Simulation summary

Within transition-state theory on optB88-vdW//r2SCAN+rVV10, the reaction O-H* + Hf(MeCp)2Me2 → O-Hf(MeCp)2Me* + CH4 (Hf(MeCp)2Me2 = dimethylbis(methylcyclopentadienyl)hafnium) on a-SiO2 with a surface OH coverage of 4.1 per nm² (surface cell area 1.45 nm², p = 10 Pa) (remark: not checked against measurements; one patch of a glass that a learned potential made; the slab has a lower form) is found to have a Arrhenius activation energy of desorption of the gaseous product (250 °C) of 0.12 eV and a log10 of the rate constant of desorption of the gaseous product in s⁻¹ (250 °C) of 11.9.
An O atom (bonded to 1 In, 1 Ga and 1 Zn; 3.70 Å from the defect) at interstitial H (charge -1; as a hydroxyl; nearest metals Ga at 2.5 Å, Ga at 2.6 Å, Ga at 2.6 Å, In at 2.7 Å and Ga at 3.4 Å) in amorphous indium gallium zinc oxide with an atomic ratio of In:Ga:Zn = 1:2:1 was studied in HSE06 on r2SCAN geometries (remark: such values missed their lab check; a learned potential made the glass; metals trap two of the electrons, and in HSE06 such forms are almost never as stable as charge +1; includes a lasting rearrangement of the glass), where its quadrupole coupling C_Q of ¹⁷O equals 6.63 MHz.